Calculated properties

r2SCAN+rVV10 gives a substitutional manganese impurity at the gallium site (site 2 of 2) in trigonal yttrium gallium nitride (YGa2N3) [P3m1, trigonal] (substitution level 1/8) a substitution energy of 0.88 eV. LDA predicts that a substitutional bismuth impurity at the arsenic site in cubic Ag3AsS4 [P-43m, cubic] (substitution level 1/4) (remark: doubtful: it includes the strain energy of another functional's geometry) has a substitution energy of 0.23 eV. PET-OMat-S (machine-learned potential) predicts that a substitutional tin impurity at the gallium site in rhombohedral gallium aluminum oxide (GaAlO3) [R32, rhombohedral] (substitution level 1/8) has a substitution energy of 2.22 eV. PBE+D3 gives In substituting for Al in AlN [F-43m] (1 in 27) a substitution energy of 3.62 eV. WC gives a substitutional hafnium impurity at the titanium site (8-fold site) in hexagonal titanium germanide (Ti5Ge3) [P63/mcm, hexagonal] (substitution level 1/20) (remark: doubtful: it includes the strain energy of another functional's geometry) a substitution energy of 0.57 eV. PET-OMat-S+D3(BJ) (machine-learned potential) gives a substitutional gallium impurity at the zinc site (3-fold site) in rhombohedral Zn2SnGeO6 [R3, rhombohedral] (substitution level 1/8) a substitution energy of -0.25 eV. r²SCAN gives a substitutional zirconium impurity at the hafnium site in Cu3Au-type HfIr3 (substitution level 1/8) a substitution energy of 0.26 eV. LDA predicts that Se substituting for S (site 2 of 5) in a sheet of Hf2Zr3S10 (1 in 20) (remark: doubtful: it includes the strain energy of another functional's geometry) has a substitution energy of 0.55 eV. r²SCAN gives a substitutional boron impurity at the nitrogen site (site 1 of 2) in monoclinic Hf5C2N3 [C2/m, monoclinic] (substitution level 1/9) (remark: doubtful: it includes the strain energy of another functional's geometry) a substitution energy of 2.55 eV. r2SCAN+rVV10 gives Ru substituting for Ga in B2 CoGa [Pm-3m] (1 in 16) (remark: doubtful: it includes the strain energy of another functional's geometry) a substitution energy of 0.21 eV. PBEsol gives a substitutional arsenic impurity at the phosphorus site (next to 2 Ga and 2 In) in orthorhombic indium gallium phosphide (In3GaP4) [Amm2, orthorhombic] (+2.25% biaxial strain in the (001) plane, 1/16 doping) a substitution energy of -0.05 eV. PBE+D3(BJ) gives In substituting for Cd in wurtzite CdS [P63mc] (1 in 18) (remark: doubtful: it includes the strain energy of another functional's geometry) a substitution energy of 0.78 eV.